Within GGA-PBE, ScGa2 (P6/mmm, hexagonal) is found to have a shear modulus of 48.8 GPa and a modulus of elasticity of 122 GPa.
Rh3PdHg4Tl2 (I4/mcm, tetragonal) was studied in r2SCAN meta-GGA, where its shear modulus equals 34 GPa and its modulus of elasticity equals 93 GPa.
As measured, CdSnAs2 (I-42d) has a Young's modulus of 75 GPa. Within r²SCAN+rVV10, chalcopyrite cadmium tin arsenide is found to have a shear modulus of 25 GPa and a modulus of elasticity of 66 GPa.
WCrPt2 (Pmm2, orthorhombic) was studied in r2SCAN meta-GGA, where its shear modulus equals 106 GPa and its modulus of elasticity equals 279 GPa.
RaThO3 (Pnma, orthorhombic) was studied in r2SCAN meta-GGA, where its shear modulus equals 50 GPa and its modulus of elasticity equals 130 GPa.
Within r2SCAN meta-GGA, VCr3 (Fm-3m, cubic) is found to have a shear modulus of 85 GPa and a modulus of elasticity of 205 GPa.
Within r2SCAN meta-GGA, Th2Si (I4/mcm, tetragonal) is found to have a shear modulus of 44 GPa and a modulus of elasticity of 112 GPa.
SrIn2O4 (Fd-3m) was studied in r²SCAN+rVV10, where its shear modulus equals 29 GPa and its modulus of elasticity equals 82 GPa.